| Formula | Space group | System | Method | Result | expt. |
|---|---|---|---|---|---|
| SrPdO$_{2}$ | P4/mmm, No. 123 | - | DFT-PBE | volume 15 Å³ per atom | - |
| GeO$_{2}$ | C2/c, No. 15 | - | DFT-PBEsol | energy of formation -1.6 eV per atom | GeO2 (phase not stated): formation enthalpy = -536.8 kJ/mol, or -1.855 eV/atom (298 K) |
| TaMo2ReS8 | P2/m | - | r²SCAN+D3(BJ) | lattice constant a 5.596 Å; lattice constant b 3.235 Å; lattice constant c 12.13 Å; density 6.237 g/cm³; mean distance to the nearest neighbour 2.417 Å; β of the conventional cell 98.67 ° | - |
| KNaLi$_{2}$Se$_{2}$ | P4mm, No. 99 | under biaxial strain of +2% in the (001) plane | DFT-PBE | static permittivity 13 | - |